DFT results

Compound  Space group  Case  Functional  Surface energy [J/m^2]
LaAg2Si2  I4/mmm  (100) surface, 6.4 Å film  PET-OMat-S (machine-learned potential)  1.19